trigonal MgHf₂P₃ [P3̄m1] by r2SCAN -> average imaginary part of the interband relative permittivity (800–2500 nm) 10